Relaxed structures from a DFT study of Hf on Ge's site next to N on O's site in GeO2 (P3121)

They can include metastable forms, forms that only their symmetry keeps from distorting, and reference structures, such as a clean host or a free molecule. Many lattices were held, and may come from another functional. Learned potentials proposed many of the starting structures, and made any amorphous part.

A supercell with the defect (41 Ge, 1 Hf, 1 N and 83 O atoms, charge +1, net moment 2 μB), relaxed in HSE06:
126
Lattice="-2.4936 4.3191 -11.3491 12.4682 -4.3191 0 -9.9746 -8.6383 0" pbc="T T T"
Ge -6.1 -1.978 -11.338
Ge -1.078 -2.013 -11.345
Ge 3.846 -1.985 -11.343
O -4.259 -4.669 -10.851
O -6.757 -0.439 -10.866
O -9.065 -4.803 -10.827
O 0.799 -4.846 -10.758
O -1.709 -0.493 -10.787
O 3.233 -0.448 -10.831
Hf -2.937 2.779 -10.711
O 8.201 -0.162 -10.625
O 1.132 -7.629 -10.181
O -1.222 -3.077 -9.974
O 3.705 -3.059 -9.98
O 1.214 1.242 -10.028
O -3.92 -7.209 -9.94
O -6.234 -2.991 -9.926
O -3.597 1.21 -9.829
Ge -10.131 -4.389 -9.534
Ge 4.739 -4.36 -9.476
Ge 2.244 -0.041 -9.457
Ge -0.221 -4.38 -9.426
Ge -5.24 -4.335 -9.445
Ge -2.687 -0.192 -9.379
Ge 7.062 0.153 -9.347
O -1.328 2.918 -9.111
O -1.276 -5.662 -8.915
O 3.734 -5.682 -8.948
O -6.303 -5.617 -8.948
O -3.712 -1.481 -8.889
O 1.229 -1.347 -8.937
O 6.134 -1.259 -8.94
O 0.766 -3.952 -8.057
O -9.328 -3.926 -8.083
O 5.76 -3.922 -8.135
O 3.222 0.414 -8.09
O -4.249 -4.027 -8.038
O -1.652 0.285 -8.044
O -1.916 -8.171 -7.946
Ge -6.136 -6.682 -7.577
Ge 3.844 -6.724 -7.559
Ge 1.373 -2.403 -7.557
Ge 6.338 -2.372 -7.607
Ge -1.155 1.879 -7.606
Ge -1.185 -6.661 -7.49
Ge -3.617 -2.511 -7.48
O 0.511 1.836 -7.159
O 7.996 -2.558 -7.113
O -4.501 -6.919 -7.033
O 0.468 -6.939 -7.033
O -7.007 -2.705 -7.008
O 3.018 -2.616 -7.042
O -1.983 -2.717 -6.935
O 0.479 -10.322 -6.307
O 2.983 -6.051 -6.21
O -6.986 -6.015 -6.207
O -4.5 -1.782 -6.174
O 5.537 -1.768 -6.19
O 0.509 -1.716 -6.21
O -2.016 -5.963 -6.135
Ge -3.662 -6.254 -5.655
Ge 1.345 -6.268 -5.683
Ge 6.324 -6.32 -5.659
Ge -8.635 -6.232 -5.723
Ge 3.888 -1.951 -5.686
Ge 8.821 -1.915 -5.722
Ge -1.104 -1.967 -5.626
O -1.724 -9.018 -5.155
O 3.202 -9.034 -5.172
O 5.7 -4.765 -5.21
O 0.736 -4.718 -5.182
O -1.734 -0.411 -5.169
O 3.351 -0.36 -5.231
O -4.28 -4.718 -5.134
O -8.77 -7.363 -4.404
O 8.708 -3.001 -4.363
O -3.77 -7.323 -4.284
O 1.217 -7.3 -4.287
O 3.752 -3.005 -4.302
O -6.247 -2.996 -4.231
O -1.183 -2.952 -4.182
Ge 2.308 0.032 -3.896
Ge -2.727 -8.618 -3.782
Ge 2.228 -8.619 -3.786
Ge -0.172 -4.309 -3.757
Ge 4.777 -4.318 -3.8
Ge 9.737 -4.283 -3.815
Ge -5.208 -4.294 -3.724
O 1.401 -1.387 -3.47
O 1.181 -9.916 -3.289
O 3.744 -5.606 -3.255
O 8.737 -5.602 -3.275
O 6.238 -1.297 -3.271
O -6.23 -5.582 -3.178
O -1.225 -5.571 -3.205
O -6.747 -8.218 -2.467
O 5.849 -3.937 -2.477
O -1.731 -8.206 -2.414
O 3.242 -8.232 -2.424
O -4.127 -3.878 -2.404
O 0.87 -3.903 -2.415
O 10.697 -3.88 -2.417
Ge 1.632 -2.379 -2.064
Ge 1.314 -10.965 -1.905
Ge -6.092 -6.724 -1.873
Ge -1.103 -6.684 -1.869
Ge 3.89 -6.703 -1.912
Ge 6.434 -2.395 -1.934
Ge -3.62 -2.305 -1.88
O 3.253 -2.657 -1.495
O 2.972 -11.213 -1.448
O 0.535 -6.957 -1.362
O 5.527 -6.963 -1.387
O 8.085 -2.581 -1.423
O -4.457 -6.984 -1.349
N -1.91 -2.275 -1.047
O 0.867 -1.57 -0.743
O -4.331 -10.433 -0.496
O 0.516 -10.322 -0.493
O -6.967 -6.161 -0.472
O 3.051 -6.083 -0.515
O -1.971 -6.019 -0.509
O 7.979 -6.019 -0.507
Ge 3.835 -10.676 -0.044
Ge -1.142 -10.53 -0.005
Ge 3.99 -2.029 -0.041
